Ta$_{2}$VC$_{2}$, (11-20)-oriented slab, thickness t ≈ 9 Å (ordered-cell indices), Nb substitution at the outermost Ta sites | r²SCAN | D(E) averaged from about 0.2 eV below to about 0.2 eV above E$_{F}$ 0.450 states/eV per atom | spin polarization ratio near the Fermi energy 12.58 % | largest local magnetic moment (spin contribution) 0.252 μ_B
In$_{2}$GaAs$_{3}$ [C222$_{1}$], (110)-oriented surface, 5.7 Å thin film | PBEsol | specific surface energy 0.69 J/m^2
ScSi$_{2}$TaO$_{8}$ [I-4] | HSE06 | unit-cell edge length a 4.652 Å | lattice parameter c 10.32 Å
Mg$_{2}$BiN [R-3m], (11-20)-oriented surface, 9.9 Å thin film | PBEsol | D(E) averaged from about 0.2 eV below to about 0.2 eV above E$_{F}$ 0.372 states/eV per atom